Computed values

According to PBEsol, MoPbO5 (Amm2) (remark: doubtful: the gap is so narrow that the bands may be crossed or inverted) has a calculated minimum vertical band gap of 0.651 eV.